Simulation summary

| Compound | Space group | Theory | Zn–S nearest-neighbor distance [Å] | Zn–Se nearest-neighbor distance [Å] |
|---|---|---|---|---|
| Zn<sub>2</sub>SeS | P3m1 | DFT (r2SCAN) | 2.33 | 2.42 |